First-principles data

Calculations on a Zn atom (bonded to 4 O; to 5 O without the defect; 2.57 Å from the defect) at an O vacancy (charge +2; the missing O was bonded to 1 Ga and 3 Zn; nearest metals Ga at 2.3 Å, Zn at 2.6 Å, Zn at 3.1 Å, Zn at 3.5 Å and Ga at 3.6 Å) in amorphous InGaZnO4 with a low mass density of 5.53 g cm⁻³ with r2SCAN (remark: such values missed their lab check; a learned potential made the glass) yield a quadrupole coupling C_Q of ⁶⁷Zn of 40.2 MHz and a field-gradient asymmetry η of 0.88.